TiSiN₂O (P2₁, #4) | PBE+U | bulk elastic modulus: 86 GPa
Hf6CN3 (Pm), Zr substituting for Hf (site 1 of 6), 16.7% Zr | DFT (PBEsol) | DOS near E_F (about ±0.4 eV): 0.475 states/eV per atom